When Al substituting for Ru in RuB2 in Pmmn (1 in 8) is calculated with HSE06, the substitution energy is 2.16 eV.
When an Au_{Pt} center in fluorite-type PtSn2 (1/8 substitution) is calculated with r2SCAN, the lattice constant a is 6.514 Å, the mean distance from the doped site to its 8 nearest neighbours is 2.872 Å and the change in volume per atom is 1.397 %.
We ran r2SCAN on a vanadium-on-tungsten substitution in WCo5 in P-62m, No. 189 (1/6 substitution) (remark: doubtful) and found that its substitution energy is -0.77 eV.
We ran PBEsol+D3(BJ) on a 2D sheet of LiO2Cl in P4_2/ncm, No. 138 (layer count 3) and found that its ionization potential is 4.10 eV.
We ran PBEsol+DMFT on a Cl_{O} center (3-fold site) in BaMnS2O8 in R-3, No. 148 (1/32 substitution) and found that its largest lasting moment of a d shell in the paramagnet is 4.882 μB and its largest instantaneous moment of a d shell is 4.893 μB.
When Pt substituting for Fe (site 2 of 4) in MnFe4PdNi4 in P4mm (25% Pt) is calculated with PBEsol, the lattice constant a is 2.597 Å, the lattice constant c is 17.67 Å, the mean distance from the doped site to its 12 nearest neighbours is 2.620 Å and the change in volume per atom is 4.324 %.
When a Mg_{V} center in L12 VIr3 (dopant: Mg, 25%) is calculated with r2SCAN+SOC, the density of states within about 0.4 eV of the Fermi level is 0.685 states/eV per atom.
We ran PBEsol on a Bi_{Pt} center in L12 Pt3In (dopant: Bi, 8.33%) and found that its density of states within about 0.4 eV of the Fermi level is 0.372 states/eV per atom.
When CsRb2Ag3Bi2 in R-3m is calculated with PBEsol, the computed widest gap near the Fermi level is 0.979 eV and the computed gap between filled and empty levels is 0.979 eV.
When a B_{C} center in Si11C in P3m1, No. 156 (1/4 substitution) is calculated with BEEF-vdW (remark: doubtful: it includes the strain energy of another functional's geometry), the substitution energy is -0.96 eV.
We ran LDA on a Rh_{Ir} center in Y4IrIn in F-43m, No. 216 (1/4 substitution) (remark: doubtful: it includes the strain energy of another functional's geometry) and found that its substitution energy is 0.14 eV.
We ran r2SCAN+SOC on the (101) surface of Y5Au4Al in P4/mmm (13.9 Å film) (remark: doubtful: it includes the strain energy of another functional's geometry) and found that its surface energy is 1.40 J/m².
We ran HSE06 on a LuCo2Ge2(100) slab in I4/mmm, No. 139 (7.7 Å thick film) and found that its density of states within about 0.2 eV of the Fermi level is 0.445 states/eV per atom.
We ran r2SCAN on a neutral v_{Pd} center in Ti3VPdSi3 in Pm, No. 6 (32-atom simulation cell, with respect to the elemental phases) and found that its formation energy is 1.74 eV.
When Ag2Au2Sn in Cm, No. 8 is calculated with HISS, the computed band gap is 0.00 eV.
We ran HSE06 on Ta2MnFe in P4/mmm and found that its net magnetic moment is 0.25 μB per atom.
We ran r2SCAN on LiMgLa2Rh2Si4 in C222, No. 21 and found that its volume is 18.4 Å³ per atom.
We ran r2SCAN+rVV10 on Pb3GeSe4 in C2/m, No. 12 and found that its lattice constant a is 13.94 Å, its lattice constant b is 8.136 Å, its lattice constant c is 9.613 Å, its density is 6.976 g/cm³, its mean distance to the nearest neighbour is 2.653 Å and its β of the conventional cell is 118.1 °.
When InFeTa2O8 in Cm, No. 8 is calculated with r2SCAN, the computed band gap is 1.64 eV.
We ran PBEsol on the (110) surface of FePdAl2 in P4/mmm (6.2 Å film) and found that its net magnetic moment is 0.37 μB per atom.
We ran r2SCAN on the (010) surface of TaNbMoP3 in Amm2 (8.1 Å film) (remark: doubtful: the cells may differ in a second way, such as a distortion that only some of them made, so their differences needn't come from the stated change) and found that its surface energy is 2.57 J/m².
We ran r2SCAN on a CdHg2Zn2Se5(010) slab in Imm2, No. 44 (8.3 Å thick film) and found that its computed band gap is 1.19 eV.
We ran HSE06 on a Hf_{Ba} center in Ba2LaTaO6 in R-3, No. 148 (1/8 substitution) and found that its computed widest gap near the Fermi level is 4.086 eV and its computed gap between filled and empty levels is 1.033 eV.
When a neutral N_{i} center in Ti6VSb2 in P-62m, No. 189 (27-atom simulation cell, with respect to the elemental phases) is calculated with PBEsol, the formation energy is -2.96 eV.